Computed values

1. Ba₄Sr₄Bi₃SbTe₂ (C2): HSE calculated minimum direct band gap 1.62 eV, bandgap calculated with spin–orbit coupling (SOC) 1.19 eV
2. Cs₂LiAlAsP (P1̄): HSE calculated minimum direct band gap 2.32 eV, bandgap calculated with spin–orbit coupling (SOC) 2.26 eV
3. CsCuWTe₄ (I4̄): HSE calculated minimum direct band gap 1.52 eV, bandgap calculated with spin–orbit coupling (SOC) 1.04 eV
4. BaSi₂Te₅ (Fd3̄m): HSE calculated minimum direct band gap 1.72 eV, bandgap calculated with spin–orbit coupling (SOC) 1.63 eV
5. Sn₄O₇(NO₃)₂ (P2₁): HSE calculated minimum direct band gap 2.76 eV, bandgap calculated with spin–orbit coupling (SOC) 2.74 eV
6. SrCaSiO4 (P21/c): HSE calculated minimum direct band gap 6.41 eV
7. MgAlSbSe (R3m): r2SCAN+rVV10 calculated minimum direct band gap 1.79 eV
8. Cu₂ZnSe₂ (P4̄m2): HSE calculated minimum direct band gap 0.55 eV, bandgap calculated with spin–orbit coupling (SOC) 0.46 eV
9. Y₃Bi(CN₂)₆ (R3): HSE calculated minimum direct band gap 4.38 eV
10. AlNbN₂ (P6₃/mmc): r2SCANh calculated minimum direct band gap 1.98 eV, bandgap calculated with spin–orbit coupling (SOC) 1.53 eV, density ρ 6.55 g/cm3, energy relative to competing phases 81 meV per atom
11. CaAcAlHfO6 (Pc): HSE calculated minimum direct band gap 6.59 eV
12. RaAgBiTe3 (Cmcm): r2SCANh calculated minimum direct band gap 1.83 eV, density ρ 7.45 g/cm3, energy relative to competing phases -3 meV per atom
13. BeAu₂O₄ (I4₁/a): HSE calculated minimum direct band gap 3.00 eV, bandgap calculated with spin–orbit coupling (SOC) 2.47 eV
14. BeSiB2N4 (Pc): HSE calculated minimum direct band gap 6.63 eV, density ρ 3.42 g/cm3
15. Os₄GeSi₇ (Cc): HSE calculated minimum direct band gap 1.24 eV, bandgap calculated with spin–orbit coupling (SOC) 1.07 eV
16. Cs₂KCa₂F₇ (I4/mmm): HSE calculated minimum direct band gap 8.50 eV
17. LaInN2 (Pmc21): HSE calculated minimum direct band gap 2.16 eV, density ρ 6.37 g/cm3
18. Ba₂Sr₂SnTe₅ (C2): HSE calculated minimum direct band gap 2.46 eV, bandgap calculated with spin–orbit coupling (SOC) 2.20 eV, density ρ 5.08 g/cm3, energy relative to competing phases 33 meV per atom
19. CuAlTe₂ (Pca2₁): HSE calculated minimum direct band gap 1.74 eV [observed: CuAlTe2 (I-42d): band gap 2.06 eV (approximate)]
20. K₂TiO₂(O₂) (Pbcn): HSE calculated minimum direct band gap 5.02 eV, density ρ 3.02 g/cm3, energy relative to competing phases 30 meV per atom
21. Mg₄Zn₂As₃N₉ (Cmc2₁): HSE calculated minimum direct band gap 3.84 eV, bandgap calculated with spin–orbit coupling (SOC) 3.71 eV, density ρ 4.53 g/cm3, energy relative to competing phases 28 meV per atom
22. LaTa₂VO₉ (P2₁): HSE calculated minimum direct band gap 3.81 eV
23. NaSn₂I₃Br₂ (Cmcm): HSE calculated minimum direct band gap 1.90 eV
24. FeSi15H14 (P1): HSE calculated minimum direct band gap 2.68 eV